Computed values

Task: estimate the SCAN result for chalcopyrite CuAlS2 (I-42d).
Answer: formation energy per atom -0.98 eV/atom

Q: What does r²SCAN+rVV10 give for KCu2Se2 (I4/mmm)?
A: The formation energy per atom is -0.64 eV/atom.